DFT-r2SCAN predicts that Ga3B2Sb5 in I-4m2 has a volume of 24 Å³/atom.

DFT-PBEsol gives titanium zinc oxide (Ti₂ZnO) in Cmcm a volume of 12 Å³/atom.